formula & space group & system & theory & remark & surface energy [J/m²] \\
\hline
CsClF$_{6}$ (11$\bar{2}$0) surface & R$\bar{3}$ & thickness t = 15.8 Å & SevenNet-l3i5 (machine-learned potential) & - & 0.0 \\
BaCoF$_{6}$ (11$\bar{2}$0) surface & R$\bar{3}$m & thickness t = 7.3 Å & HSE06 & - & 0.2 \\
Sc$_{4}$PdIn$_{3}$ (110) surface & P4/mmm & thickness t = 4.6 Å & PBEsol & - & 1.2 \\
YNbIr$_{2}$Sb$_{2}$ (010) surface & Pmn2$_{1}$ & thickness t = 9.0 Å & rVV10 & doubtful: it includes the strain energy of another functional's geometry & 1.4 \\
Sc$_{2}$NO (001) surface & C2/c & thickness t = 11.1 Å & HISS & doubtful: it includes the strain energy of another functional's geometry & 1.4 \\
MgScPd$_{4}$Ga$_{2}$ (10$\bar{1}$0) surface & R$\bar{3}$m & thickness t = 3.8 Å & HSE06 & doubtful: it includes the strain energy of another functional's geometry & 1.3 \\
Ti$_{5}$Co$_{3}$Al$_{2}$ (101) surface & P4/mmm & thickness t = 11.3 Å & r²SCAN & doubtful & 2.4 \\
WMo$_{9}$ (110) surface & P4/mmm & thickness t = 4.4 Å & r²SCAN & - & 2.9 \\
Au$_{3}$Sn$_{2}$Ge$_{2}$ (001) surface & C2/m & thickness t = 6.2 Å & PET-OMat-S (machine-learned potential) & - & 0.5 \\
Ag$_{4}$Al$_{5}$ (100) surface & I4/mmm & thickness t = 4.3 Å & EAM (force field) & - & 1.2 \\
PdNi$_{3}$GeSi (11$\bar{2}$0) surface & P3m1 & thickness t = 7.9 Å & AM05 & doubtful: it includes the strain energy of another functional's geometry & 1.8 \\
TaNb$_{2}$Si$_{2}$ (100) surface & P4/mbm & thickness t = 13.4 Å & LDA & doubtful: it includes the strain energy of another functional's geometry & 2.8 \\